Q: What does r²SCAN give for Rh4Sn3P (Pm)?
A: The N(E_F) including spin-orbit coupling is 0.45 per eV per atom.

Task: estimate the r²SCAN result for Mg₄In₅Bi (Pmmm).
Answer: N(E_F) including spin-orbit coupling 0.39 per eV per atom

Task: estimate the r²SCAN result for TaNb₂Au (P4mm).
Answer: N(E_F) including spin-orbit coupling 0.83 per eV per atom

Task: estimate the r²SCAN result for MgRhSb (F4̄3m).
Answer: N(E_F) including spin-orbit coupling 0.56 per eV per atom